Computed values

When Ni3Ge2S2 (R-3m) is calculated with r²SCAN, the average interband ε₂ between 800 and 2500 nm is 32.

We ran r²SCAN on Ti2CoIn intermetallic (P4/mmm) and found that its average volume per atom is 16.4 Å3/atom.

When GeP (Cmc21) is calculated with r²SCAN+rVV10, the in-plane electron effective mass is 0.30 m₀, the electron effective mass for density of states calculations is 0.54 m₀, the Nc at 300 K is 1e+19 cm⁻³, the splitting between the lowest and second-lowest conduction bands is 0.33 eV, the hole effective mass mh* is 0.68 m₀ and the hole eff. mass (in-plane) is 1.2 m₀.

When BaRh2As2 (barium rhodium arsenide) (C2/c) is calculated with r²SCAN, the As 4p electron count per atom (filled states) is 3.7 and the occupied As 4p band centre relative to EF is -4.02 eV.

We ran r²SCAN+U on VCsHP3O10 (C2/c) and found that its largest sphere-integrated spin magnetic moment is 1.56 Bohr magnetons, its average spin splitting in the highest 1 eV of occupied states is 0.015 eV, its average spin splitting in the lowest 1 eV of unoccupied states is 0.00 eV and its energy of the lowest competing magnetic order relative to the lowest altermagnetic order is 0.0 meV per magnetic atom.

When TlPaB2O6 (C2/c) is calculated with HSE, the calculated minimum vertical gap between the valence and conduction bands is 4.74 eV, the calculated band gap in the presence of spin-orbit coupling is 4.65 eV and the calculated minimum direct band gap with spin-orbit coupling is 4.65 eV.

We ran r²SCAN+U on LiCdCoF6 (lithium cadmium cobalt fluoride) (C2/c) and found that its effective mass of electrons is 17.00 m₀.

When Ta2CAs (R3m) is calculated with r²SCAN, the elastic constant C11 is 368 GPa, the elastic constant C12 is 118 GPa, the elastic constant C13 is 186 GPa, the elastic constant C33 is 407 GPa, the elastic constant C44 is 168 GPa and the elastic constant C14 is -14.3 GPa.